First-principles data

Task: estimate the r²SCAN+rVV10 result for Na2ZrTeSe2 (C2/m).
Answer: mean atomic volume 25.8 Å^3/atom

Q: What does r²SCAN+U give for Co3Sb(PO4)4 (Pm)?
A: The mean atomic volume is 11.5 Å^3/atom.